Computed values

PET-MAD-S 1.6 (machine-learned potential) predicts that ordered Mo0.25W0.75O3 in Cm, monoclinic (remark: doubtful: the cell and its end members may not have kept one structure) has an energy of mixing from WO3 and MoO3 in the P-421m structure of 3.274 meV/atom.